vdW-DF2 predicts that SF4 on clean NiSi(010) (Pnma setting, b the shortest axis) (non-dissociative adsorption, θ = 0.89 nm⁻²) (remark: the thin slab distorts; the surface is metastable, as it has a lower form; at best metastable, as a reacted form is lower in r2SCAN+rVV10) has a shortest bond from adsorbate F to surface Ni of 2.05 Å.